Computed values

formula & symmetry & functional & max. k_t² [%] & highest longitudinal piezoelectric charge constant [pC/N] & largest e$_{33}$ over all crystal orientations [C/m²] & largest transverse piezoelectric stress coefficient e$_{31}$,f of a film clamped in plane [C/m²] & highest longitudinal piezoelectric g constant [mV m/N] & largest ratio of the squared effective piezoelectric coefficient e$_{31}$,f to the absolute permittivity [GPa] \\
\hline
potassium enneahydridorhenate (K$_{2}$ReH$_{9}$) & P$\bar{6}$2m, hexagonal & r²SCAN & 1.1 & 8.4 & 0.15 & 0.22 & 135.0 & 0.8 \\
Br$_{4}$InLi & I$\bar{4}$, tetragonal & r2SCAN+rVV10 & 2.3 & 9.7 & 0.15 & 0.17 & 208.8 & 0.6 \\